First-principles data

optB88-vdW run on cubic Ir₂NiGa (Fm-3m, #225), platinum dopant on an iridium site (Pt_Ir), substituted fraction x = 1/16 (remark: doubtful: it includes the strain energy of another functional's geometry) finished: substitutional energy = -0.35 eV
PET-OMat-S (machine-learned potential) run on trigonal Mg₃Y₃Rh₂Zn (P31m, #157), lutetium dopant on an yttrium site (Lu_Y), substituted fraction x = 1/9 finished: substitutional energy = -0.01 eV